Simulation summary

At the DFT (r2SCAN) level, Nb$_{2}$FeAu (P4/mmm, #123) shows a volume of 16.1 A^3/atom.

At the r2SCAN+rVV10 level, Ba6N3I2Cl (P-3m1) shows a Cl 3p orbital occupancy per atom of 5.7 and a VBM-referenced center of mass of the occupied Cl 3p partial DOS of -4.85 eV.

According to r2SCAN+rVV10, BaAgNbSe4 (P21/m) has an energy separation between the two highest valence bands of 0.04 eV.

According to DFT (r2SCAN), B4 Cr1 Tm1 (Pbam) has a largest sphere-integrated spin magnetic moment (4f moments omitted) of 1.56 Bohr magnetons and a stabilization energy of the best altermagnetic state over the best competing magnetic state of -188 meV per magnetic atom.

At the r2SCAN+U+rVV10 level, Br6 Rb2 W1 (C2/m) shows a shear modulus of 5.9 GPa, a Young's modulus of 15.9 GPa, a Poisson's ratio ν of 0.35, a D$_{calc}$ of 4.83 g/cm^3, a bulk modulus (K) of 17.7 GPa and a universal anisotropy of 6.2.

Experiment gives YbCu4In (F-43m) a bulk modulus of 100 GPa (300 K). According to DFT (r2SCAN), YbCu$_{4}$In (F$\bar{4}$3m, #216) has a B$_{0}$ of 108 GPa.

At the DFT (r2SCAN) level, Sr$_{2}$Au$_{2}$In (P4/mbm, #127) shows a real part of the dielectric constant at a wavelength of 633 nm of -3.6 and an imaginary part of the dielectric function at 633 nm of 13.

According to r2SCAN+U, FeTi$_{3}$V$_{2}$(PO$_{4}$)$_{6}$ (R3, #146) has a net magnetic moment μ of 0.28 μB/atom.